Simulation summary

With HSE06 on r2SCAN geometries, we obtain for an O atom (bonded to 1 Ga and 2 Zn; to 1 In, 1 Ga and 1 Zn without the defect; 3.83 Å from the defect) at an O vacancy holding one H (charge -1; as H on metal; the missing O was bonded to 1 In and 2 Ga; nearest metals Ga at 1.5 Å, Zn at 1.6 Å, Zn at 2.3 Å, Ga at 2.5 Å and Ga at 3.0 Å) in amorphous form of InGaZnO4 (remark: such values missed their lab check; a learned potential made the glass; metals trap two of the electrons, and in HSE06 such forms are almost never as stable as charge +1) a quadrupole coupling C_Q of ¹⁷O of 4.71 MHz.
Calculations on a Sn atom (in C4H12N2Sn; bonded to 2 N, and to 4 Mo of the surface) of reacted Sn(NMe2)4 (split into C4H12N2Sn (on Mo) and 2 × C2H6N (on Mo)) on bare Mo(110) slab (0.89 nm⁻² coverage) with PBEsol ΔSCF on r2SCAN+rVV10 geometries (remark: its lab check passed, but had no case like this; its calibration, in a metal, may not carry over; other products may be lower) yield a core-level Sn 3d5/2 binding energy (from the Fermi level, calibrated to one measured line) of 485.12 eV.
Calculations on the gas-phase reaction InH2(tBu) → InH + isobutane with ωB97M-V (remark: spin-contaminated) yield a magnitude of the transition state's imaginary frequency of 485 cm-1, a In-H distance in the transition state (breaking bond) of 1.757 Å, a In-C distance in the transition state (breaking bond) of 3.133 Å and a C-H distance in the transition state (forming bond) of 2.313 Å.
Calculations on solid Cu(C13H25N2)(C8H18Si2) (C13H25N2 has SMILES CC(=CC(C)=NCC(C)C)[N-]CC(C)C, C8H18Si2 has SMILES C[Si](C)(C)C#C[Si](C)(C)C) (P-1 molecular crystal with 2 formula units in the primitive unit cell) with rev-vdW-DF2 (remark: this method missed its lab check on differences between like compounds; melting and decomposition are ignored; this method overstates metal-organics' vapor pressures, on average over tenfold; a very soft mode may overstate the entropy and pressure; this functional's sublimation energies depend on the pseudopotentials) yield a log10 of the vapor pressure in Pa (25 °C) of -5.5, a log10 of the vapor pressure in Pa (100 °C) of -0.6, a log10 of the vapor pressure in Pa (150 °C) of 1.8, a log10 of the vapor pressure in Pa (200 °C) of 3.6 and a sublimation temperature at a vapor pressure of 1 Torr of 432 K.
Calculations on the reaction O-SiHMe2* + H2O → O-SiMe2(OH)* + H2 (co-reactant's ligand exchange; following O-H* + SiH2Me2 → O-SiHMe2* + H2; the grafted Si is bonded to one O of the surface) on amorphous SiO2 surface with an OH density of 4.1 nm⁻² (surface supercell of 1.45 nm²) with RPBE//r2SCAN+rVV10 (remark: r2SCAN+rVV10 missed its lab check on barriers; one patch of a glass that a learned potential made) yield an activation barrier (from the adsorbed state) of 1.79 eV, a transition-state energy (relative to the separated reactants) of 1.54 eV and a reverse barrier (from the adsorbed products) of 2.50 eV.
With rev-vdW-DF2//r2SCAN+rVV10, we obtain for the reaction N-H* + Hf(OtBu)4 → N-Hf(OtBu)3* + tBuOH (Hf(OtBu)4 = tetrakis(tert-butoxo)hafnium) at a full inhibitor layer of acetylacetone (enol) (bound by Hacac + NH2* → C5H7O2* + NH3; 3.4 per nm²) on a-Si3N4 with 4.3 NH2/nm² and 4.3 NH/nm² (supercell area of 1.16 nm²) (remark: not checked against measurements; from a constrained structure, not a true saddle; its edge-sharing tetrahedra may be unusually reactive; one patch of a glass that a learned potential made; other bonds change too; the slab has a lower form) a transition-state energy (relative to the separated reactants) of 7.45 eV and a shift of the transition-state energy by the inhibitor (inhibited less uninhibited surface, each at its best site) of 8.09 eV.
Calculations on AlN(10-10), with one NH2 on each top Al and one H on each top N, after adsorbing 2.2 HCl per nm² (cell area 0.93 nm²) with r2SCAN+rVV10 yield a mean Bader charge before the modification (surface N bonded to 1 H of the added atoms) of -1.55 e and a mean Bader charge after the modification (surface N bonded to 1 H of the added atoms) of -1.45 e.
Calculations on the reaction CNH2* → CNH* + H* on Si-terminated C54-TiSi2(111) with r2SCAN+rVV10//rev-vdW-DF2 (remark: the same calculation in rev-vdW-DF2 missed its lab check) yield an activation barrier from the adsorbed reactant of 1.06 eV.
Calculations on hafnium dioxide (HfO2) (P21/c, no. 14) (baddeleyite, a < b < c, β = 100°, uniaxial tensile stress along [100]) with r2SCAN (remark: this method missed its lab check) yield an ideal tensile strength (first peak of the true stress) of 27.7 GPa and a ratio of the ideal strength to the Young's modulus of 0.114.
Calculations on migration of the chlorine interstitial in 3C-carborundum (path: the lowest for long-range travel, charge +1) with PBEsol (remark: a rival form or path lies close; not checked against measurements) yield a lowest principal value of the saddle's elastic dipole less the ground state's orientation average (positive if it expands the crystal) of -10.6 eV, a middle principal value of the saddle's elastic dipole less the ground state's orientation average (positive if it expands the crystal) of 5.4 eV and a highest principal value of the saddle's elastic dipole less the ground state's orientation average (positive if it expands the crystal) of 10.0 eV.
Calculations on CCHC(ads) on CO-precovered Ru(0001) with a CO areal density of 3.9 × 10^14 cm⁻² (A = 1.02 nm²) with RPBE//rev-vdW-DF2 (remark: the same calculation in rev-vdW-DF2 missed its lab check on clean surfaces) yield a formation energy (against CH4(g) and H2(g)) of 4.64 eV and a change in adsorption energy from the clean surface (positive if weaker) of 0.34 eV.
With r2SCAN, we obtain for bismuth-doped GaAs (F-43m) with a dopant concentration of 3.4×10²⁰ atoms/cm³ (1.56% of the arsenic replaced) (neutral dopants on a regular lattice, r2SCAN cell of the dopant-free crystal, SOC off) (remark: not checked against measurements) a shift of the valence band edge on doping (aligned at the host's cores) of 0.048 eV, a spectral weight kept by the valence band edge of 95 %, a share of the valence band edge on Bi of 4.5 %, a shift of the conduction band edge on doping (aligned at the host's cores) of 0.009 eV, a spectral weight kept by the conduction band edge of 98 % and a share of the conduction band edge on Bi of 0.4 %.
Calculations on a cobalt interstitial in α-aluminium oxide (R-3c, no. 167) (total magnetic moment 0 μB for q = -1 and 1 μB for q = -2) with HISS (remark: a lower electronic state was found; from an extrapolated curve; such values missed their lab check) yield a relaxation energy (charge -2, from the geometry of charge -1) of 3.19 eV.
With DD-r2SCAN, we obtain for a substitutional lithium impurity at the zirconium site in monoclinic zirconium oxide (P21/c, no. 14) (total magnetic moment 1 μB for q = -2 and 0 μB for q = -3) (remark: one charge is never the lowest (negative U); from an extrapolated curve; such barriers missed their lab check, and real ones can be far lower) a Marcus capture barrier (electron capture at charge -2) of 1.26 eV.
With HSE06 (partly with r2SCAN force constants) + T-matrix and Boltzmann transport, we obtain for a substitutional carbon impurity at the aluminum site in B3 aluminium phosphide (q = +1, defect density 1×10²⁰ cm⁻³, RTA at 300 K, without phonon-carrier scattering) (remark: the same calculation in r2SCAN missed its lab check on dopants that give free carriers; the defect's scattering is probably a little low) a phonon frequency (below which 50% of the heat is carried) of 2.3 THz and a phonon mean free path (below which 50% of the heat is carried) of 430 nm.
With r2SCAN+rVV10, we obtain for an unsupported 6-cation-layer slab model of the (100) surface of cubic fluorite CeO2 (Fm-3m) (with 3 adsorbed H2O per face in a 29 Å² surface unit cell) (remark: not checked against measurements; some molecules are loosely bound and turn easily; sensitive to the arrangement of H) a mean cation Bader charge in cation layer 1 (counted from the face with the higher vacuum level) of 2.43 e, a mean cation Bader charge in cation layer 2 (counted from the face with the higher vacuum level) of 2.38 e, a mean cation Bader charge in cation layer 3 (counted from the face with the higher vacuum level) of 2.38 e, a mean cation Bader charge in cation layer 4 (counted from the face with the higher vacuum level) of 2.38 e, a mean cation Bader charge in cation layer 5 (counted from the face with the higher vacuum level) of 2.38 e and a mean cation Bader charge in cation layer 6 (counted from the face with the higher vacuum level) of 2.43 e.